r2SCAN predicts that Co1 Cr1 Fe1 Si1 [F-43m] has an absorption cross section per particle volume (C_abs/V) for a small sphere immersed in water, 400 to 700 nm of 6.0 μm²/μm³ and an absorption cross section per particle volume (C_abs/V) for a small sphere immersed in water, 700 to 1350 nm of 4.2 μm²/μm³.

r2SCAN predicts that O8 Pd6 Sc1 [Fm-3m] has a 450 nm reflectance of 29 %, a 550 nm reflectance of 34 %, a 633 nm reflectance of 33 % and a 650 nm reflectance of 32 %.

r2SCAN gives Cu2 Zn3 Zr1 [P6/mmm] a zirconium electric field gradient (Vzz) of 3.99 ×10²¹ V/m², an asymmetry parameter of the electric field gradient at Zr of 0.00, a magnitude of the Zr quadrupole coupling constant of 17.0 MHz, a highest NQR transition frequency for Zr of 5.09 MHz, a copper electric field gradient (Vzz) of -3.02 ×10²¹ V/m² and an asymmetry parameter of the electric field gradient at Cu of 0.00.

r2SCAN+rVV10 predicts that Pa2 Rb2 Te6 U1 [C2/m] has a protactinium 6d density of states at the Fermi energy per eV per protactinium atom of 0.36, a protactinium 5f density of states at the Fermi energy per eV per protactinium atom of 1.24, a uranium 6d density of states at the Fermi energy per eV per uranium atom of 0.63, a uranium 5f density of states at the Fermi energy per eV per uranium atom of 0.15, a tellurium 5s density of states at the Fermi energy per eV per tellurium atom of 0.005 and a tellurium 5p density of states at the Fermi energy per eV per tellurium atom of 0.051.

r2SCAN predicts that Ca2 Mg3 Zn1 [R-3m] has an absorption cross section per particle volume (C_abs/V) for a small sphere immersed in water, 400 to 700 nm of 35 μm²/μm³ and an absorption cross section per particle volume (C_abs/V) for a small sphere immersed in water, 700 to 1350 nm of 2.6 μm²/μm³.

r2SCAN+rVV10 predicts that Ga1 P1 S3 Te1 [P1] has an elastic constant C11 of 51.4 GPa, an elastic constant C12 of 5.1 GPa, an elastic constant C13 of 28.2 GPa, an elastic constant C22 of 39.0 GPa, an elastic constant C23 of 25.3 GPa and an elastic constant C33 of 46.0 GPa.

r2SCAN gives Ca2 N4 Ta1 Zr1 [P2/m] a distance between the nearest tantalum and nitrogen atoms of 2.16 Å, a distance between the nearest zirconium and nitrogen atoms of 2.24 Å and a distance between the nearest calcium and nitrogen atoms of 2.42 Å.

r2SCAN predicts that GdPd2Al3 [P6/mmm] has a N(EF) of 0.39 per eV per atom.

r2SCAN shifted to the HSE06 gap gives Na4 Nd1 Pu3 S8 [R-3m] (remark: 4f levels left out) a calculated E_onset − Eg of 0.01 eV, a direct absorption onset at α = 10 μm⁻¹ of 2.78 eV, an α_dir(589 nm) of 0.00 per μm and a photovoltaic efficiency limit of a 0.5 μm film from direct optical transitions of 15.3 %.

r2SCAN gives Ir2 Sr3 Zn4 [C2/m] an unscreened Drude ħω_p of 3.19 eV, a minimum unscreened plasma energy over polarizations of 2.56 eV, a lowest plasmon frequency of 11.59 eV, a Q_LSP (−ε′/ε″) at 633 nm of 0.23, a fraction of incident sunlight absorbed by an opaque specimen of 43 % and a T_vis of a 10 nm film of 30 %.

r2SCAN+rVV10 predicts that C20 F14 S2 [C2/m] has a CBM effective mass of 2.10 m₀.

r2SCAN+rVV10 shifted to the HSE06 gap gives Bi1 S1 Sb1 Te2 [R3m] a calculated E_onset − Eg of 0.39 eV, a direct absorption onset at α = 10 μm⁻¹ of 1.45 eV, an α_dir(589 nm) of 53 per μm and a photovoltaic efficiency limit of a 0.5 μm film from direct optical transitions of 16.6 %.

r2SCAN+rVV10 gives Sc2 Se4 Sn1 [Fd-3m] a rigidity modulus of 4.3 GPa, a Young's modulus of 12.6 GPa, a Poisson ratio (ν) of 0.46, a density of 4.57 g/cm^3, a bulk modulus −V(∂P/∂V) of 55.3 GPa and a universal anisotropy factor AU of 0.00.

r2SCAN gives Al14 Ga1 Ge1 [Amm2] a gallium 4s density of states at the Fermi energy per eV per gallium atom of 0.10, a gallium 4p density of states at the Fermi energy per eV per gallium atom of 0.23, an aluminum 3p density of states at the Fermi energy per eV per aluminum atom of 0.24, a germanium 4s density of states at the Fermi energy per eV per germanium atom of 0.098 and a germanium 4p density of states at the Fermi energy per eV per germanium atom of 0.25.

r2SCAN+U predicts that Co2 O7 Pd2 [Fd-3m] has a distance between the nearest palladium and oxygen atoms of 1.96 Å and a distance between the nearest cobalt and oxygen atoms of 2.08 Å.

r2SCAN predicts that Ag1 F6 Rh1 [P-1] has an elastic constant C24 of 5.4 GPa, an elastic constant C25 of -7.5 GPa, an elastic constant C26 of -1.6 GPa, an elastic constant C34 of -8.0 GPa, an elastic constant C35 of 6.3 GPa and an elastic constant C36 of -1.5 GPa.